Simulation summary

W2HfS2Se4 (P3m1) | r2SCAN+D3(BJ) | density ρ 7.967 g cm⁻³ | average nearest-neighbor distance ⟨dNN⟩ 2.534 Å | unit cell dimension a 3.364 Å | length of lattice vector c 19.70 Å | average distance from the Hf site to its 6 nearest neighbors 2.606 Å
ordered Ta0.25Nb1.75N (P3m1) | MACE-MPA-0 (machine-learned potential) (remark: without LO-TO splitting) | ω_max(Γ) 604 cm-1